First-principles data

At the r2SCAN+rVV10 level, the band of the O-H stretch of OH bonded to Si (2 modes per cell) at the reacting site before the step O-H* + SiMe3Cl → O-SiMe3* + HCl on OH-terminated amorphous SiO2 (4.1 OH nm⁻²) (cell area 1.5 nm²) (remark: not checked against measurements; one small patch, and a learned potential made the glass) shows an infrared intensity (per cell, field normal to the surface) of 110 km/mol.